According to LDA, tetragonal P42/nmc Hf0.5Zr0.5O2 with Ba substituting 3.12% of the cation sites and charge-compensating vacancies on 1.56% of the O sites (epitaxial constraint: polar phase (111), biaxial strain 0%, orientation of lowest energy for this phase, 1 SQS, Zr16Hf15BaO63) (remark: not checked against measurements; the tetragonal cell is distorted, and is tetragonal only on average) has a pseudocubic lattice parameter, shortest axis of 5.058 angstrom, an intermediate-length cell edge in the pseudocubic setting of 5.077 angstrom and a max(apc, bpc, cpc) of 5.100 angstrom.